First-principles data

optB88-vdW//rev-vdW-DF2 gives AlF2I adsorbed on Al-terminated Ni2Al3(10-11) (remark: the same calculation in rev-vdW-DF2 missed its lab check on binding energies) a Gibbs free energy change on adsorption (harmonic) at 200 °C and 10 Pa of -1.47 eV, a Gibbs free energy change on adsorption (harmonic) at 300 °C and 10 Pa of -1.21 eV and a Gibbs free energy change on adsorption (harmonic) at 400 °C and 10 Pa of -0.95 eV.
rev-vdW-DF2 predicts that CF3CHO adsorbed on Ir(100) (remark: this method missed its lab check on binding energies) has a Gibbs free energy change on adsorption (harmonic) at 200 °C and 10 Pa of -0.06 eV, a Gibbs free energy change on adsorption (harmonic) at 300 °C and 10 Pa of 0.23 eV and a Gibbs free energy change on adsorption (harmonic) at 400 °C and 10 Pa of 0.52 eV.
r2SCAN+rVV10//rev-vdW-DF2 gives BF3 adsorbed on Pt(111) (remark: the same calculation in rev-vdW-DF2 missed its lab check on binding energies) a Gibbs free energy change on adsorption (harmonic) at 200 °C and 10 Pa of 0.71 eV, a Gibbs free energy change on adsorption (harmonic) at 300 °C and 10 Pa of 0.91 eV and a Gibbs free energy change on adsorption (harmonic) at 400 °C and 10 Pa of 1.11 eV.
optB88-vdW//rev-vdW-DF2 gives CH₃CH(CH₃)CH₃ adsorbed on Al/Cu-terminated η2-CuAl(001) (axes b < c < a) (remark: the same calculation in rev-vdW-DF2 missed its lab check on binding energies) a Gibbs free energy change on adsorption (harmonic) at 200 °C and 10 Pa of 0.60 eV, a Gibbs free energy change on adsorption (harmonic) at 300 °C and 10 Pa of 0.82 eV and a Gibbs free energy change on adsorption (harmonic) at 400 °C and 10 Pa of 1.03 eV.
r2SCAN+rVV10//rev-vdW-DF2 predicts that HiPr-amd adsorbed on Al/Cu-terminated θ-CuAl2(101) (HiPr-amd: N,N'-diisopropylacetamidine) (remark: the same calculation in rev-vdW-DF2 missed its lab check on binding energies) has a Gibbs free energy change on adsorption (harmonic) at 200 °C and 10 Pa of -0.21 eV, a Gibbs free energy change on adsorption (harmonic) at 300 °C and 10 Pa of 0.09 eV and a Gibbs free energy change on adsorption (harmonic) at 400 °C and 10 Pa of 0.39 eV.
optB88-vdW//rev-vdW-DF2 gives CH₂CNH on the mixed aluminum/ruthenium-terminated RuAl (110) surface (remark: the same calculation in rev-vdW-DF2 missed its lab check on binding energies) a Gibbs free energy change on adsorption (harmonic) at 200 °C and 10 Pa of -1.08 eV, a Gibbs free energy change on adsorption (harmonic) at 300 °C and 10 Pa of -0.79 eV and a Gibbs free energy change on adsorption (harmonic) at 400 °C and 10 Pa of -0.51 eV.
rev-vdW-DF2 predicts that Al(CH₃)ClF* on Al-terminated D0₂₃ (tI16) ZrAl₃(110) (remark: this method missed its lab check on binding energies) has a Gibbs free energy change on adsorption (harmonic) at 200 °C and 10 Pa of -0.66 eV, a Gibbs free energy change on adsorption (harmonic) at 300 °C and 10 Pa of -0.39 eV and a Gibbs free energy change on adsorption (harmonic) at 400 °C and 10 Pa of -0.13 eV.
optB88-vdW//rev-vdW-DF2 predicts that Ni(dmap)2 adsorbed on Ni/Si-terminated NiSi(010) (axes b < a < c) (dmap: 1-dimethylamino-2-propoxide) (remark: the same calculation in rev-vdW-DF2 missed its lab check on binding energies; some starts fell apart, so it may be short-lived) has a Gibbs free energy change on adsorption (harmonic) at 200 °C and 10 Pa of -2.46 eV, a Gibbs free energy change on adsorption (harmonic) at 300 °C and 10 Pa of -2.18 eV and a Gibbs free energy change on adsorption (harmonic) at 400 °C and 10 Pa of -1.90 eV.
r2SCAN+rVV10//rev-vdW-DF2 gives c-CH(CH₃)CH₂CH₂CH₂CH₂/Rh(100) (remark: the same calculation in rev-vdW-DF2 missed its lab check on binding energies) a Gibbs free energy change on adsorption (harmonic) at 200 °C and 10 Pa of 0.20 eV, a Gibbs free energy change on adsorption (harmonic) at 300 °C and 10 Pa of 0.45 eV and a Gibbs free energy change on adsorption (harmonic) at 400 °C and 10 Pa of 0.70 eV.
r2SCAN+rVV10//rev-vdW-DF2 predicts that AlFI2 adsorbed on Al-terminated NiAl(100) (remark: the same calculation in rev-vdW-DF2 missed its lab check on binding energies) has a Gibbs free energy change on adsorption (harmonic) at 200 °C and 10 Pa of -1.82 eV, a Gibbs free energy change on adsorption (harmonic) at 300 °C and 10 Pa of -1.55 eV and a Gibbs free energy change on adsorption (harmonic) at 400 °C and 10 Pa of -1.29 eV.
optB88-vdW//rev-vdW-DF2 predicts that Co(EtCp)2 adsorbed on Co/Si-terminated CoSi2(110) (remark: the same calculation in rev-vdW-DF2 missed its lab check on binding energies) has a Gibbs free energy change on adsorption (harmonic) at 200 °C and 10 Pa of -0.33 eV, a Gibbs free energy change on adsorption (harmonic) at 300 °C and 10 Pa of -0.03 eV and a Gibbs free energy change on adsorption (harmonic) at 400 °C and 10 Pa of 0.28 eV.
optB88-vdW//rev-vdW-DF2 gives adsorbed Si₂Cl₆ on Sc–Si-terminated ScSi(010) (lattice constants ordered c < a < b) (remark: the same calculation in rev-vdW-DF2 missed its lab check on binding energies; some starts fell apart, so it may be short-lived) a Gibbs free energy change on adsorption (harmonic) at 200 °C and 10 Pa of -2.73 eV, a Gibbs free energy change on adsorption (harmonic) at 300 °C and 10 Pa of -2.47 eV and a Gibbs free energy change on adsorption (harmonic) at 400 °C and 10 Pa of -2.21 eV.